First-principles data

Formula; Symmetry; Method; Magnitude of the longitudinal piezoelectric coefficient d33 along c [pC/N]
Sc4TiO8; Cm; r2SCAN, for one domain at 0 K; 3.1
Mg2TaN3; Cmc2_1; r2SCAN, for one domain at 0 K; 25.0
BaZn3S4; I-42m; r2SCAN, for one domain at 0 K; 0.0
Fe(IO3)3; P6_3; PBEsol+U, for one domain at 0 K; 43.5
LiAl3O4(OH)2; R3m; r2SCAN, for one domain at 0 K; 24.9
wurtzite-derived MgGeN2; -; r2SCAN, for one domain at 0 K; 6.1
SiO2; I-43m; r2SCAN, for one domain at 0 K; 0.0
Zn16Zr15TiN32; P1; r2SCAN, for one domain at 0 K; 199.4